Calculated properties

crystal; case; functional; remark; result
Mo5Si3 film grown by thermal ALD from sequential MoO2Cl2 and SiH2I2 exposures, in that order, on Si-terminated Mo5Si3(110); doses: 10 Pa for 2 s then 100 Pa for 10 s, with 5 s purges; a mean-field microkinetic model on RPBE//rev-vdW-DF2 (worse than guessing on published processes); "this model missed its lab check; some by-products' volatility is assumed; saturation is unsure, as dense layers rebuild the surface; no growth of Mo5Si3, with solid SiO2 favoured; that may be false, as this functional puts deposition too far uphill; not yet steady"; "net Mo deposition per ALD cycle at 100 °C 0.00 atoms/nm²; net Si deposition per ALD cycle at 100 °C 0.0098 atoms/nm²"
thermal Mo ALD on Mo(110) with Cp2MoCl2 dosed before O3; doses: 10 Pa for 2 s then 100 Pa for 10 s, with 5 s purges; a mean-field microkinetic model on r²SCAN+rVV10//rev-vdW-DF2 (worse than guessing on published processes); "this model missed its lab check; the precursor already loosens a ligand as it lands; the model has no sink for the precursor's carbon, so any that stays limits growth; saturation is unsure, as dense layers rebuild the surface; no growth of Mo, with solid C favoured; that may be false, as this functional puts deposition too far uphill"; "net Mo deposition per ALD cycle at 100 °C 0.00 atoms/nm²; net Mo deposition per ALD cycle at 200 °C 0.00 atoms/nm²; net Mo deposition per ALD cycle at 300 °C 0.00 atoms/nm²"